First-principles data

amorphous In-Ga-Zn-O (In:Ga:Zn = 3:2:1), In atom (bonded to 5 O at 2.07 to 2.28 Å), defect-free, quenched sample 6; HSE06 on r2SCAN geometries (remark: such values missed their lab check, which had only other elements; a learned potential made the glass); C_Q(¹¹⁵In): -224 MHz
a-In-Ga-O (cation ratio In:Ga = 2:1), In atom (bonded to 6 O; to 5 O without the defect; 2.55 Å from the defect) at interstitial H (charge -1; as a hydroxyl; nearest metals In at 2.4 Å, In at 2.5 Å, In at 2.5 Å, In at 2.6 Å and Ga at 3.0 Å); LAK on r2SCAN geometries (remark: such values missed their lab check, which had only other elements; a learned potential made the glass; metals trap two of the electrons, and in HSE06 such forms are almost never as stable as charge +1; includes a lasting rearrangement of the glass); C_Q(¹¹⁵In): 113 MHz